Relaxed structures from a DFT study of the reaction O-AlCl2* + N2H4 → O-AlCl(NHNH2)* + HCl (co-reactant's ligand exchange; following O-H* + AlCl3 → O-AlCl2* + HCl; the grafted Al is bonded to one O and one OH of the surface) on α-cristobalite SiO2(101) with 4.9 single silanols per nm²

They can include metastable forms, forms that only their symmetry keeps from distorting, and reference structures, such as a clean host or a free molecule. Many lattices were held, and may come from another functional. Learned potentials proposed many of the starting structures, and made any amorphous part.

A slab (1 Al, 1 Cl, 18 H, 2 N, 64 O and 32 Si atoms), relaxed in r2SCAN+rVV10 with the first 40 atoms held:
118
Lattice="12.8567 0 0 -2.0524 12.6918 0 0 0 25" pbc="T T F"
H 7.08 2.814 6
H 3.353 5.987 6
H -0.375 9.16 6
H 8.755 12.333 6
H 1.73 0.184 6.474
H 10.859 3.357 6.474
H 7.132 6.53 6.474
H 3.405 9.703 6.474
O 5.86 1.102 7.332
O 2.133 4.275 7.332
O 11.262 7.448 7.332
O 7.535 10.621 7.332
Si 6.589 2.542 7.355
Si 2.862 5.715 7.355
Si -0.866 8.888 7.355
Si 8.264 12.061 7.355
Si 2.254 0.294 7.843
O 9.266 0.518 7.774
Si 11.383 3.467 7.843
O 5.539 3.691 7.774
Si 7.656 6.64 7.843
O 1.812 6.864 7.774
Si 3.929 9.813 7.843
O 10.942 10.037 7.774
O 0 2.816 7.898
O 9.129 5.989 7.898
O 5.402 9.162 7.898
O 1.675 12.335 7.898
Si 5.232 0.017 8.345
O 2.383 1.84 8.29
Si 1.505 3.19 8.345
O 11.512 5.013 8.29
Si 10.634 6.363 8.345
O 7.785 8.186 8.29
Si 6.907 9.536 8.345
O 4.058 11.358 8.29
O 7.806 2.577 8.414
O 4.078 5.75 8.414
O 0.351 8.923 8.414
O 9.48 12.096 8.414
Si 9.107 1.719 8.855
O 10.407 2.676 8.867
Si 5.379 4.894 8.853
O 6.68 5.85 8.864
Si 1.65 8.063 8.851
O 2.952 9.021 8.865
Si 10.783 11.236 8.856
O -0.776 12.198 8.864
O 5.22 0.674 9.818
O 1.518 3.842 9.818
O 10.649 7.01 9.821
O 6.917 10.195 9.82
O 1.456 7.451 10.331
O 8.93 1.146 10.363
O 5.198 4.324 10.353
O 10.617 10.647 10.352
O 0.03 2.214 11.243
O 9.168 5.377 11.245
O 5.435 8.551 11.224
Si 4.515 0.484 11.256
Si 0.828 3.627 11.255
Si 9.964 6.79 11.259
Si 6.242 9.95 11.26
O 1.682 11.763 11.272
O 3.543 1.722 11.59
O -0.189 4.847 11.562
O 8.953 8.01 11.576
O 5.222 11.165 11.604
Si 9.396 1.384 11.899
Si 5.65 4.567 11.89
Si 1.924 7.714 11.861
Si 11.082 10.885 11.891
O 3.392 7.098 12.131
O 2.054 9.289 12.147
O 10.858 0.784 12.203
O 7.116 3.95 12.173
O 5.788 6.14 12.236
O -0.313 10.285 12.196
O -1.678 12.464 12.213
O 9.486 2.951 12.26
O 5.72 0.516 12.355
Si 12.42 1.153 12.385
O 1.97 3.663 12.397
Si 8.663 4.335 12.388
O 11.116 6.816 12.396
Si 4.932 7.502 12.366
O 7.397 9.983 12.392
Si 1.249 10.669 12.411
Si -0.408 5.957 12.726
Si 8.73 9.124 12.736
Si 4.976 12.342 12.67
O 8.323 0.59 12.841
Si 3.304 2.82 12.777
O 4.58 3.821 12.839
O 0.86 6.955 12.821
O 9.996 10.125 12.827
O -0.144 1.805 13.85
O 5.158 8.2 13.82
O 1.634 11.246 13.84
O 8.918 5.01 13.851
H 0.792 1.819 14.111
O -0.759 5.22 14.138
O 4.532 11.621 14.123
O 2.986 2.126 14.19
H 9.837 4.985 14.159
H 6.049 8.135 14.19
O 8.384 8.396 14.151
H -0.314 4.387 14.331
H 8.78 7.533 14.32
H 4.99 10.808 14.395
H 3.746 1.608 14.669
Al 2.768 11.649 15.063
N 4.684 0.715 15.575
H 5.255 1.313 16.161
H 2.741 0.527 16.257
N 3.627 0.042 16.369
Cl 3.44 10.149 16.424
H 1.812 12.671 17.353

A slab (1 Al, 1 Cl, 18 H, 2 N, 64 O and 32 Si atoms), relaxed in r2SCAN+rVV10 with the first 40 atoms held:
118
Lattice="12.8567 0 0 -2.0524 12.6918 0 0 0 25" pbc="T T F"
H 7.08 2.814 6
H 3.353 5.987 6
H -0.375 9.16 6
H 8.755 12.333 6
H 1.73 0.184 6.474
H 10.859 3.357 6.474
H 7.132 6.53 6.474
H 3.405 9.703 6.474
O 5.86 1.102 7.332
O 2.133 4.275 7.332
O 11.262 7.448 7.332
O 7.535 10.621 7.332
Si 6.589 2.542 7.355
Si 2.862 5.715 7.355
Si -0.866 8.888 7.355
Si 8.264 12.061 7.355
Si 2.254 0.294 7.843
O 9.266 0.518 7.774
Si 11.383 3.467 7.843
O 5.539 3.691 7.774
Si 7.656 6.64 7.843
O 1.812 6.864 7.774
Si 3.929 9.813 7.843
O 10.942 10.037 7.774
O 0 2.816 7.898
O 9.129 5.989 7.898
O 5.402 9.162 7.898
O 1.675 12.335 7.898
Si 5.232 0.017 8.345
O 2.383 1.84 8.29
Si 1.505 3.19 8.345
O 11.512 5.013 8.29
Si 10.634 6.363 8.345
O 7.785 8.186 8.29
Si 6.907 9.536 8.345
O 4.058 11.358 8.29
O 7.806 2.577 8.414
O 4.078 5.75 8.414
O 0.351 8.923 8.414
O 9.48 12.096 8.414
Si 1.643 8.062 8.843
Si 9.105 1.718 8.859
O 10.409 2.672 8.868
Si 5.378 4.899 8.864
O 6.687 5.844 8.864
O 2.953 9.013 8.87
Si 10.784 11.238 8.854
O -0.775 12.199 8.863
O 5.235 0.658 9.831
O 1.532 3.834 9.82
O 10.642 6.996 9.828
O 6.995 10.163 9.825
O 1.37 7.443 10.308
O 8.906 1.149 10.366
O 5.178 4.408 10.394
O 10.625 10.663 10.354
O 0.041 2.177 11.213
O 5.513 8.459 11.172
Si 6.311 9.863 11.245
O 1.7 11.701 11.235
Si 4.553 0.412 11.272
Si 0.842 3.586 11.251
O 9.227 5.317 11.272
Si 9.987 6.752 11.279
O 5.264 11.076 11.515
O -0.173 4.799 11.577
O 8.963 7.953 11.622
O 3.593 1.643 11.661
Si 1.894 7.661 11.817
Si 9.37 1.337 11.911
Si 5.624 4.616 11.944
Si 11.083 10.89 11.895
O 3.366 7.023 11.966
O 10.853 0.765 12.162
O 7.095 3.999 12.171
O 2.042 9.228 12.152
O -0.313 10.275 12.193
O -1.667 12.464 12.248
O 9.413 2.891 12.333
Si 4.854 7.537 12.343
O 5.751 0.369 12.38
Si 12.407 1.144 12.371
O 1.988 3.599 12.387
Si 8.651 4.314 12.419
O 5.715 6.163 12.424
O 11.159 6.786 12.394
O 7.41 9.884 12.426
Si 1.254 10.627 12.383
Si 5.019 12.191 12.639
Si -0.391 5.904 12.742
O 8.338 0.466 12.836
Si 3.323 2.781 12.792
O 0.887 6.9 12.838
Si 8.78 9.075 12.788
O 9.996 10.138 12.819
O 4.58 3.793 12.866
O 4.867 8.46 13.678
O -0.205 1.85 13.821
O 1.683 11.206 13.806
O 8.866 5.008 13.876
H 4.954 10.331 13.959
O 4.62 11.269 14.006
H 0.698 1.788 14.169
O 2.939 2.132 14.224
H 9.777 5.058 14.2
O -0.716 5.165 14.156
O 8.69 8.392 14.247
H -0.413 4.253 14.257
H 8.415 7.47 14.296
H 4.099 8.363 14.379
H 3.583 1.602 14.723
Al 2.967 11.267 14.95
H 2.079 8.228 15.354
N 3.047 8.494 15.535
Cl 5.035 0.429 16
N 3.149 9.838 16.042
H 3.407 7.85 16.236
H 2.806 9.893 16.994

A slab (1 Al, 1 Cl, 18 H, 2 N, 64 O and 32 Si atoms), relaxed in r2SCAN+rVV10 with the first 40 atoms held:
118
Lattice="12.8567 0 0 -2.0524 12.6918 0 0 0 25" pbc="T T F"
H 7.08 2.814 6
H 3.353 5.987 6
H -0.375 9.16 6
H 8.755 12.333 6
H 1.73 0.184 6.474
H 10.859 3.357 6.474
H 7.132 6.53 6.474
H 3.405 9.703 6.474
O 5.86 1.102 7.332
O 2.133 4.275 7.332
O 11.262 7.448 7.332
O 7.535 10.621 7.332
Si 6.589 2.542 7.355
Si 2.862 5.715 7.355
Si -0.866 8.888 7.355
Si 8.264 12.061 7.355
Si 2.254 0.294 7.843
O 9.266 0.518 7.774
Si 11.383 3.467 7.843
O 5.539 3.691 7.774
Si 7.656 6.64 7.843
O 1.812 6.864 7.774
Si 3.929 9.813 7.843
O 10.942 10.037 7.774
O 0 2.816 7.898
O 9.129 5.989 7.898
O 5.402 9.162 7.898
O 1.675 12.335 7.898
Si 5.232 0.017 8.345
O 2.383 1.84 8.29
Si 1.505 3.19 8.345
O 11.512 5.013 8.29
Si 10.634 6.363 8.345
O 7.785 8.186 8.29
Si 6.907 9.536 8.345
O 4.058 11.358 8.29
O 7.806 2.577 8.414
O 4.078 5.75 8.414
O 0.351 8.923 8.414
O 9.48 12.096 8.414
Si 1.644 8.063 8.842
Si 9.105 1.718 8.859
O 10.409 2.671 8.868
Si 5.378 4.898 8.864
O 6.686 5.845 8.864
O 2.953 9.014 8.87
Si 10.784 11.238 8.855
O -0.774 12.198 8.863
O 5.232 0.655 9.832
O 1.534 3.835 9.82
O 10.644 7 9.827
O 6.993 10.16 9.825
O 1.371 7.443 10.306
O 8.909 1.15 10.367
O 5.178 4.404 10.392
O 10.623 10.662 10.354
O 0.052 2.177 11.217
O 5.512 8.466 11.189
Si 6.311 9.868 11.248
Si 4.559 0.416 11.277
Si 0.849 3.588 11.253
O 9.235 5.319 11.27
Si 9.992 6.755 11.28
O 1.709 11.703 11.259
O 5.268 11.086 11.513
O -0.167 4.8 11.579
O 8.967 7.954 11.629
O 3.594 1.645 11.662
Si 1.903 7.656 11.812
Si 9.38 1.342 11.909
Si 5.632 4.613 11.94
Si 11.085 10.887 11.894
O 3.375 7.019 11.958
O 10.862 0.766 12.156
O 7.104 3.994 12.158
O 2.046 9.222 12.161
O -0.311 10.268 12.186
O -1.659 12.461 12.247
O 9.427 2.896 12.33
O 5.76 0.382 12.38
Si 12.416 1.142 12.372
O 1.996 3.604 12.388
Si 8.657 4.316 12.414
O 5.726 6.159 12.418
O 11.167 6.788 12.392
Si 4.861 7.532 12.356
O 7.415 9.893 12.425
Si 1.253 10.62 12.392
Si 5.028 12.201 12.638
Si -0.385 5.906 12.744
O 8.348 0.475 12.837
Si 3.33 2.784 12.793
O 0.895 6.902 12.837
Si 8.781 9.079 12.791
O 10.001 10.137 12.822
O 4.591 3.791 12.866
O 4.86 8.43 13.704
O -0.198 1.844 13.824
O 1.663 11.17 13.834
O 8.862 5.012 13.871
H 4.922 10.331 13.94
O 4.627 11.281 14.002
H 0.702 1.776 14.177
O 2.947 2.135 14.226
H 9.77 5.066 14.202
O -0.709 5.173 14.16
H -0.396 4.266 14.272
H 8.372 7.493 14.307
O 8.683 8.403 14.253
H 4.064 8.293 14.39
H 3.599 1.624 14.733
H 2.013 8.566 14.806
Al 2.961 11.283 14.956
N 2.878 8.49 15.341
Cl 5.094 0.454 15.975
N 3.074 9.795 15.977
H 2.658 7.818 16.074
H 3.833 9.689 16.638
